DFT results

When ZnScInO$_{4}$ [No. 160] is calculated with DFT (PBEsol), the theoretical direct band gap is 1.860 eV.